DFT results

Y₃Sc₃RhPbSi (P6̄, no. 174), biaxially strained by -1.2% in the (0001) plane; r2SCAN; E_strain: 2.491 meV/atom; average in-plane normal stress (+ tensile, − compressive): -1.253 GPa
chalcopyrite zinc silicon diarsenide (I4̄2d, no. 122), uniaxial strain ∥ [001]: +2.4%; PET-MAD-S 1.6 (machine-learned potential); E_strain: 2.932 meV/atom; longitudinal stress in uniaxial tension (+) or compression (−): 1.873 GPa